compound & symmetry & system & theory & remark & result \\
\hline
methyl-functionalized amorphous SiO$_{2}$ (model of SiOCH) with 2.8 Si-CH$_{3}$/nm² and 1.4 OH/nm² & - & bis(ethylcyclopentadienyl)ruthenium adsorbed on a full inhibitor layer of hexamethyldisilazane (bound by SiMe3(NHSiMe3) + H* → SiC3H9* + SiC3H11N; 0.7 per nm²), A = 1.45 nm² per cell & ωB97M-V//r²SCAN+rVV10 & not checked against measurements; one patch of a glass that a learned potential made; the slab may have a lower form & molecular E$_{ads}$, negative for exothermic adsorption -0.83 eV \\
gaseous W(CF3)Cl5 & - & name: pentachloro(trifluoromethyl)tungsten & binary-encounter-Bethe (BEB) theory on Hartree-Fock orbitals with an ωB97M-V threshold & not checked against measurements; Hartree-Fock's electronic state may differ from DFT's & 12 eV total electron ionisation (EI) cross-section 0.164 Å²; 15 eV total electron ionisation (EI) cross-section 1.45 Å²; 20 eV total electron ionisation (EI) cross-section 5.74 Å²; 30 eV total electron ionisation (EI) cross-section 12.9 Å²; 50 eV total electron ionisation (EI) cross-section 19.5 Å²; 70 eV total electron ionisation (EI) cross-section 21.4 Å² \\
uncovered (111) face of rhodium & - & Mo atom (in F5Mo; bonded to 5 F, and to Rh of the surface) of the adsorbed product of the step MoF6 → MoF5* + F*, 1.01 nm⁻² coverage & r²SCAN on r²SCAN+rVV10 geometries & the product may have lower forms & atoms-in-molecules (AIM) charge on Mo in the ground state 2.34 e; Mo Bader charge (core-hole state, incl. hole charge) 1.91 e; adsorbate Bader electron gain in the core-hole state (overstates charge transfer) 1.24 \\
cubic Y2O3 & Ia-3 & vacancy of O, charge +1, spin 1/2, about C1 symmetry, nucleus: Y with 5 O at 2.16 to 2.29 Å, 3.71 Å from the atom with the most spin & HSE06 & - & site spin magnetisation (Voronoi-cell integration) 0.127 electrons; N$_{s}$↑ − N$_{s}$↓ in the atom's PAW sphere 0.005 electrons; spin-up minus spin-down p occupation in the atom's PAW sphere 0.026 electrons; atomic d spin population ρ$_{d}$ (PAW sphere) 0.028 electrons; atomic f spin population ρ$_{f}$ (PAW sphere) 0.004 electrons \\
two H at a single O vacancy site in amorphous In Ga Zn oxide with In, Ga and Zn in the atomic ratio 3:1:2 & - & - & HISS & a learned potential made the glass; not checked against measurements; in r2SCAN it would probably ionise first at some sites & spread (1σ) over sites in the smallest single-hop diffusion barrier of H among the cations, charge state 0 0.24 eV \\
amorphous MoO3 with 4.1 OH per nm² (a model of molybdenum's native oxide) versus amorphous SiO2 with 4.1 OH per nm² & - & initial uptake of MoCl5 after the inhibitor 3-hexyne (100 Pa; a full layer wherever it stays), precursor at 10 Pa & transition-state theory on HSE06-D3(BJ)//r²SCAN+rVV10 (no better than guessing on published processes) & r2SCAN+rVV10 missed its lab check on sticking probabilities; first steps on ideal surfaces, not a film's selectivity; one patch of a glass that a learned potential made; the limits are for a further step that takes 1 s or no time; the slab has a lower form; this approach missed its lab check on selectivity; uptake on SiO2 may be too low; uptake on oxidised Mo is rough & lower-bound estimate of the decadic logarithm of the uptake-rate ratio of oxidised Mo to SiO$_{2}$ at 250 °C -4.1; lower-bound estimate of the decadic logarithm of the uptake-rate ratio of oxidised Mo to SiO$_{2}$ at 550 °C -2.7; upper bound of the log10 uptake-rate ratio of oxidised Mo to SiO$_{2}$ at 250 °C -1.7; upper bound of the log10 uptake-rate ratio of oxidised Mo to SiO$_{2}$ at 550 °C -1.2 \\
wurtzite AlN with Sr on 8.33% of the cation sites and Ge on 8.33% of the cation sites & - & stress-free, one quasi-random Al40Sr4Ge4N48 cell & r²SCAN+rVV10 & the same calculation in HSE06 missed its lab check & calculated E$_{g}$ (counting any defect levels) 2.7 eV \\
bare W(110) versus amorphous Si3N4 with 4.3 NH2 and 4.3 NH per nm² & - & initial uptake of Mo(CO)6 after the inhibitor 1,2,4-triazole (100 Pa; a full layer wherever it stays), precursor at 10 Pa & transition-state theory on r²SCAN+rVV10 (no better than guessing on published processes) & this method missed its lab check on sticking probabilities; first steps on ideal surfaces, not a film's selectivity; one patch of a glass that a learned potential made; the limits are for a further step that takes 1 s or no time; the slab has a lower form; this approach missed its lab check on selectivity; uptake on W(110) may be too high & lower estimate of log10 of the relative uptake rate, W(110) vs. Si$_{3}$N$_{4}$, at T = 250 °C 8.5; lower estimate of log10 of the relative uptake rate, W(110) vs. Si$_{3}$N$_{4}$, at T = 350 °C 7.4; log10(uptake rate on W(110) / uptake rate on Si$_{3}$N$_{4}$) at 250 °C, upper limit 10.3; log10(uptake rate on W(110) / uptake rate on Si$_{3}$N$_{4}$) at 350 °C, upper limit 9.3 \\
cubic diamond (C) & - & F$_{\mathrm{C}}$, charge state +1, free-carrier scattering neglected, defect concentration 1 × 10²⁰ cm⁻³ & r²SCAN + T-matrix and Boltzmann transport & this method missed its lab check on dopants that give free carriers & avg. phonon-defect scattering rate (ΔM only, f = 4 THz) 0.015 ns⁻¹; avg. phonon-defect scattering rate (ΔM only, f = 6 THz) 0.082 ns⁻¹; avg. phonon-defect scattering rate (ΔM only, f = 8 THz) 0.30 ns⁻¹; avg. phonon-defect scattering rate (ΔM only, f = 12 THz) 2.3 ns⁻¹; avg. phonon-defect scattering rate (ΔM only, f = 16 THz) 16 ns⁻¹; avg. phonon-defect scattering rate (ΔM only, f = 24 THz) 26 ns⁻¹ \\
a-InGaZnO$_{4}$ (cooling rate 270 K/ps) & - & O atom (bonded to 2 In, 1 Ga and 1 Zn; 3.43 Å from the defect) at an O vacancy holding two H (charge 0; as two H on metals; the missing O was bonded to 1 In, 1 Ga and 2 Zn; nearest metals Ga at 1.9 Å, Zn at 2.1 Å, Zn at 3.1 Å, In at 3.3 Å and In at 3.4 Å) & r2SCAN & not checked against measurements; a learned potential made the glass; includes a lasting rearrangement of the glass; with the core hole its sign may differ & initial-state O 1s core-level binding energy shift relative to the O average in the defect-free film 0.01 eV; ΔE$_{B}$(O 1s, initial state) with respect to the same site in the defect-free cell -0.04 eV \\
oxidation of the Si–H bond in Si(OH)$_{2}$F-H by H$_{2}$O$_{2}$ in aqueous solution & - & microsolvated by 3 additional H2O, etchant at 1 M, multistep oxidative route, not the lowest identified & r²SCAN-D4/SMD//B3LYP-D4 & this method missed its lab check & maximum Gibbs energy rise from the reactants or any minimum to a later transition state at 25 °C 61.1 kJ mol⁻¹ \\
gas-phase dissociation Se(NHMe)2 → Se(NHMe) + NHMe & - & - & B2GP-PLYP-D3(BJ)//ωB97X-D3(BJ) & not checked against measurements & BDE at 0 K 2.05 eV \\